{"compound": "bare W(110) versus amorphous Si₃N₄ with surface densities of 4.3 nm⁻² NH₂ and 4.3 nm⁻² NH", "system": "initial uptake of HfI4 after the inhibitor butanal (100 Pa; a layer with a one-molecule gap in each cell wherever it stays), precursor at 10 Pa", "method": "transition-state theory on r²SCAN+rVV10 (no better than guessing on published processes)", "remark": "this method missed its lab check on sticking probabilities; first steps on ideal surfaces, not a film's selectivity; one patch of a glass that a learned potential made; the slab has a lower form; this approach missed its lab check on selectivity; uptake on Si3N4 may be too high; uptake on W(110) may be too low", "log10 of the ratio of the uptake rate on W(110) to that on Si₃N₄ at 150 °C": 0.0}